At the rev-vdW-DF2 level, WTaTe$_4$ [P$\bar{6}$m2] (-3% biaxial strain in the (0001) plane, other dimensions held) shows a mean nearest-neighbor separation of 2.751 Å, a smallest first-neighbour distance of tungsten of 2.729 Å and a longest W bond length in the first coordination shell of 2.729 Å.
According to PBEsol, cubic pyrochlore Ta$_2$Ca$_2$O$_7$ (+1.5% biaxial strain in the (111) plane, other dimensions held) has a mean nearest-neighbor separation of 2.063 Å, a smallest first-neighbour distance of oxygen of 1.976 Å and a longest O bond length in the first coordination shell of 2.284 Å.